gas-phase dissociation Mo(iPrCp)H2⁻ → Mo(iPrCp)H⁻ + H / ωB97M-V//ωB97X-D3(BJ) (remark: not checked against measurements; a ground state's spin is unsure) / dissociation energy at 0 K 3.11 eV
gas-phase dissociation Mo(NtBu)2⁻ → Mo(NtBu) + NtBu⁻ / ωB97M-V//ωB97X-D3(BJ) (remark: not checked against measurements; far from the other functionals; a ground state's spin is unsure) / dissociation energy at 0 K 5.67 eV
unimolecular decomposition of the isolated Cu(OH)2 cation to Cu(OH) + OH⁺ / ωB97M-V//ωB97X-D3(BJ) (remark: not checked against measurements; the double hybrid and the other functionals disagree) / dissociation energy at 0 K 5.66 eV
the gas-phase dissociation TeO2Cl⁻ → TeOCl + O⁻ / ωB97M-V//ωB97X-D3(BJ) (remark: not checked against measurements) / dissociation energy at 0 K 5.27 eV
TiCl3Br⁺ → Cl⁺ + TiCl2Br in the gas phase / ωB97M-V//ωB97X-D3(BJ) (remark: not checked against measurements) / dissociation energy at 0 K 5.83 eV
dissociation of Bi(OH)⁺ into Bi⁺ and OH in the gas phase / ωB97M-V//ωB97X-D3(BJ) (remark: not checked against measurements; an atom's spin-orbit lowering may be too small) / dissociation energy at 0 K 2.20 eV
the gas-phase dissociation RuBr2(CO)3⁺ → RuBr2(CO)2 + CO⁺ / ωB97M-V//ωB97X-D3(BJ) (remark: not checked against measurements) / dissociation energy at 0 K 6.60 eV
gas-phase dissociation Zr(NHMe)4⁻ → Zr(NHMe)3 + NHMe⁻ / ωB97M-V//ωB97X-D3(BJ) (remark: not checked against measurements; more diffuse functions might bind the anion more; the ion is at best metastable) / dissociation energy at 0 K 3.00 eV
gas-phase dissociation SiEtF⁺ → SiEt + F⁺ / ωB97M-V//ωB97X-D3(BJ) (remark: not checked against measurements) / dissociation energy at 0 K 15.28 eV
IrH2Cl⁺ → H⁺ + IrHCl in the gas phase / ωB97M-V//ωB97X-D3(BJ) (remark: not checked against measurements) / dissociation energy at 0 K 7.37 eV
gas-phase dissociation InMe(SiMe3)⁻ → InMe⁻ + SiMe3 / ωB97M-V//ωB97X-D3(BJ) (remark: not checked against measurements) / dissociation energy at 0 K 2.34 eV
splitting of the free LuO⁺ molecular ion into a singly charged lutetium cation and a neutral oxygen atom / ωB97M-V//ωB97X-D3(BJ) (remark: not checked against measurements) / dissociation energy at 0 K 5.03 eV
gas-phase dissociation GaMe(SiMe3)⁻ → GaMe + SiMe3⁻ / ωB97M-V//ωB97X-D3(BJ) (remark: not checked against measurements) / dissociation energy at 0 K 1.40 eV
the gas-phase dissociation MoOCl(OEt)⁻ → MoOCl⁻ + OEt / ωB97M-V//ωB97X-D3(BJ) (remark: not checked against measurements; a ground state's spin is unsure; a structure keeps a stray imaginary mode) / dissociation energy at 0 K 4.13 eV
the gas-phase dissociation NbEtF4⁺ → NbEtF3 + F⁺ / ωB97M-V//ωB97X-D3(BJ) (remark: not checked against measurements) / dissociation energy at 0 K 13.41 eV
the gas-phase dissociation SiCl3(OMe)⁻ → SiCl2(OMe)⁻ + Cl / ωB97M-V//ωB97X-D3(BJ) (remark: not checked against measurements) / dissociation energy at 0 K 2.53 eV
gas-phase dissociation SnCl3(OEt)⁺ → SnCl2(OEt) + Cl⁺ / ωB97M-V//ωB97X-D3(BJ) (remark: not checked against measurements; the ion is at best metastable) / dissociation energy at 0 K 6.80 eV
gas-phase dissociation VO(OMe)2⁻ → VO(OMe) + OCH3⁻ / ωB97M-V//ωB97X-D3(BJ) (remark: not checked against measurements; unsure, as CCSD(T) disagrees) / dissociation energy at 0 K 3.90 eV
the gas-phase dissociation SiF4(NMe3)⁻ (in loosely held pieces) → SiF4⁻ + NMe3 / ωB97M-V//ωB97X-D3(BJ) (remark: not checked against measurements; the ion is at best metastable; a dipole-bound anion wouldn't show in this basis) / dissociation energy at 0 K 0.08 eV
gas-phase bond cleavage in Si2H5⁻ yielding SiH3SiH + H⁻ / ωB97M-V//ωB97X-D3(BJ) (remark: not checked against measurements) / dissociation energy at 0 K 4.03 eV
Br atom loss from gas-phase SiH2Br2⁻ to give SiH2Br⁻ / ωB97M-V//ωB97X-D3(BJ) (remark: not checked against measurements) / dissociation energy at 0 K 2.50 eV
gas-phase bond cleavage in InF2(NH2)⁻ yielding InF(NH2) + F⁻ / ωB97M-V//ωB97X-D3(BJ) (remark: not checked against measurements) / dissociation energy at 0 K 2.95 eV
gas-phase dissociation Ru(PhEt)(cod)⁻ → Ru(PhEt)⁻ + cod, PhEt: ethylbenzene, cod: 1,5-cyclooctadiene / ωB97M-V//ωB97X-D3(BJ) (remark: not checked against measurements; the ion is at best metastable; a dipole-bound anion wouldn't show in this basis) / dissociation energy at 0 K 2.88 eV
gas-phase dissociation GaH2(NMe3)⁻ → GaH2⁻ + NMe3 / ωB97M-V//ωB97X-D3(BJ) (remark: not checked against measurements) / dissociation energy at 0 K 0.27 eV